First-principles data

Crystal, Case, Theory, Remark, Ligand uptake energy (negative = exothermic) [eV]
fluorinated m-HfO2(-111) with 18.3 F/nm², "reaction HfCl* + F* + HCl(g) → HfCl2* + HF(g) at a top Hf atom (originally bonded to already come out onto the surface, 6.3 Å from its site, and has 6 F), 1.31 nm² supercell with the surface rebuilt", ωB97M-V//r²SCAN+rVV10, "not checked against measurements; the surface has many rebuilt forms, and lower ones may exist; the surface is metastable, as it has a lower form", 0.23